- ordered Zr<sub>4</sub>Zn<sub>1.5</sub>Cd<sub>0.5</sub>O (No. 1): vdW-DF-cx (remark: doubtful: it includes the strain energy of another functional's geometry) formation energy referenced to the C2/m phases of Zr<sub>4</sub>Zn<sub>2</sub>O and Zr<sub>4</sub>Cd<sub>2</sub>O 13.86 meV/atom